ordered Na0.5Li0.5Cl [P4/mmm]
functional: PET-OMat-S (machine-learned potential)
E_f: -1.92 eV/atom

Y6CoBr10 [P-1]
functional: DFT (PBEsol)
distance from Co to its farthest first-shell neighbor: 2.629 angstrom

TaPtS2Se2 [P-3m1], -0.5% biaxial strain in the (0001) plane
functional: DFT (PBE)
density of states within about 0.2 eV of the Fermi energy: 0.334 states/eV per atom

ordered Mg0.75Hg0.25O [Cmmm]
functional: HSE06@PBE
calculated Eg: 2.06 eV

RuV2WO10 [Pmn2_1], ε_biax = +1% in the (001) plane
functional: DFT (r2SCAN)
average volume per atom: 15.6 Å³/atom

CdHg2Te3 [C222]
functional: DFT (PBEsol)
calculated Eg: 0.00 eV

AsF5 [I4/m], +1% biaxial strain in the (001) plane
functional: LDA (VWN)
remark: doubtful: it includes the strain energy of another functional's geometry
strain-induced change in total energy: 1.659 meV atom⁻¹

rocksalt silicon carbide [Fm-3m], uniaxial [111] strain of +1.2%
functional: DFT (PBEsol)
wavenumber of the lowest-lying optical phonon at the Brillouin zone centre (negative if imaginary): 423.9 cm⁻¹

ordered WS0.75Se1.25 [Cm], uniaxial [010] strain of -3%
functional: PBE+D3(BJ)
average volume per atom: 18.5 Å³/atom

NiPdRh4S8 [F-43m], external pressure of 6 GPa
functional: DFT (r2SCAN)
density of states within about 0.4 eV of the Fermi energy: 0.564 states/eV per atom

ordered Ge0.5Si0.5O2 [C2], ε_biax = +2% in the (010) plane
functional: MACE-MPA-0 (machine-learned potential)
strain-induced change in total energy: 3.639 meV atom⁻¹
half-trace of the in-plane stress tensor (compression negative): 1.763 GPa

MgHgSeTe [Pmm2], using the CdHgSeTe cell parameters
functional: DFT (PBE)
calculated direct band gap: 0.283 eV

AgCrTe2 [P-3m1]
functional: AM05
density of states within about 0.2 eV of the Fermi energy: 0.290 states/eV per atom
average electron speed at the Fermi level: 4.362 10⁵ m/s
spin polarization near the Fermi level: 61.21 %
largest single-site spin moment (m_max): 3.414 μ_B

HfTaGe2Si2 [C2]
functional: MACE-MPA-0 (machine-learned potential)
E_f: -0.37 eV/atom

TiNbAl2 [Pmmm]
functional: DFT (PBEsol)
density of states within about 0.2 eV of the Fermi energy: 0.658 states/eV per atom
average electron speed at the Fermi level: 3.853 10⁵ m/s

LiPt [Pm-3m]
functional: DFT (PBE)
density of states within about 0.2 eV of the Fermi energy: 0.357 states/eV per atom

CdZnPt2F12 [P-1]
functional: PET-MAD-S 1.6 (machine-learned potential)
E_f: -1.95 eV/atom

ordered W0.75Mo0.25O3 [Pmm2], ε_biax = +2.25% in the (001) plane
functional: DFT (PBE)
calculated Eg: 0.31 eV

ordered Sn0.75Si0.25O2 [P2]
functional: DFT (PBEsol)
E_f: -1.96 eV/atom

ZrTaMo2Si4 [Pmm2]
functional: DFT (PBE)
density of states within about 0.2 eV of the Fermi energy: 0.639 states/eV per atom

Hf2ZrTiS8 [I-42m]
functional: hybrid DFT (HSE06)
calculated Eg: 1.51 eV

GaAl3O6 [Cm], +2% biaxial strain in the (100) plane
functional: DFT (PBE)
conduction-band effective mass: 0.34 m_e

SrSnTi2O6 [P4/mmm], external pressure of 2 GPa
functional: hybrid DFT (HSE06)
calculated direct band gap: 2.665 eV

Hf3Al3C5 [P6_3/mmc]
functional: DFT (r2SCAN)
crystal density: 8.636 g cm⁻³
mean nearest-neighbour distance: 2.123 angstrom
length of lattice vector a: 3.314 angstrom
lattice parameter c: 27.35 angstrom
mean bond length between the Hf site and its 6 nearest neighbours: 2.359 angstrom